r²SCAN+rVV10 gives the etch step (*Si)2(*SiF)SiF + HF(g) → (*Si)2SiF2 + *SiHF (HF breaking the Si-Si dimer bond; doped with As; As in place of a subsurface Si, two bonds from the site) on Si(100)-(2×1), with one F on each dimer atom (1.18 nm² cell) (remark: a state is metallic, and so sensitive to the k-mesh; for very heavy doping, and the dopant's effect is uncertain by about 0.1 eV) an outward dipole moment of the cell with the products adsorbed, relative to the unreacted surface of 0.12 e Å.